According to revPBE, CuSe (copper monoselenide) [P4/nmm] has an electronic density of states near the Fermi level (within about 0.2 eV) of 0.683 states/eV per atom and a Fermi-surface average of v_F of 4.422 10⁵ m/s.

According to LDA, 1T-platinum diselenide ((0001) in-plane biaxial strain of -1%) has an electronic density of states near the Fermi level (within about 0.2 eV) of 0.267 states/eV per atom.

According to SCAN, CoB (cobalt monoboride) [Pnma] (10 GPa) (remark: doubtful) has an electronic density of states near the Fermi level (within about 0.2 eV) of 0.147 states/eV per atom.

According to PBEsol, PtCu4 [R-3m] has an electronic density of states near the Fermi level (within about 0.2 eV) of 0.338 states/eV per atom.

According to PBE, SrCo2ZrO6 [P4/mmm] (remark: doubtful) has an electronic density of states near the Fermi level (within about 0.2 eV) of 0.438 states/eV per atom.

At the rSCAN level, AuAl [P4/mmm] (in the AuIn lattice) shows an electronic density of states near the Fermi level (within about 0.2 eV) of 0.312 states/eV per atom and a Fermi-surface average of v_F of 11.80 10⁵ m/s.

According to PBEsol, NbVC2 [R-3m] (in the ZrVC2 lattice) has an electronic density of states near the Fermi level (within about 0.2 eV) of 0.479 states/eV per atom and a Fermi-surface average of v_F of 4.449 10⁵ m/s.

At the LDA level, ZrSeTe [P-6m2] shows an electronic density of states near the Fermi level (within about 0.2 eV) of 0.438 states/eV per atom.

At the AM05 level, BN [P-6m2] shows an electronic density of states near the Fermi level (within about 0.2 eV) of 0.210 states/eV per atom, a Fermi-surface average of v_F of 8.840 10⁵ m/s and an energy relative to wurtzite of 2450 meV/atom.

At the optB88-vdW level, rocksalt lutetium monosulfide shows an electronic density of states near the Fermi level (within about 0.2 eV) of 0.413 states/eV per atom, a Fermi-surface average of v_F of 9.583 10⁵ m/s, a Hill-averaged shear modulus G_H of 47.86 GPa, an aggregate Young's modulus Y (VRH) of 125.8 GPa, a C11 of 285.9 GPa and a C12 of 26.49 GPa.

According to LDA (VWN), HfTiTe4 [P-3m1] has an electronic density of states near the Fermi level (within about 0.2 eV) of 0.408 states/eV per atom.

At the PBE+D2 level, Fe2SSe [P4mm] (remark: doubtful) shows an electronic density of states near the Fermi level (within about 0.2 eV) of 0.632 states/eV per atom and a Fermi-surface average of v_F of 2.758 10⁵ m/s.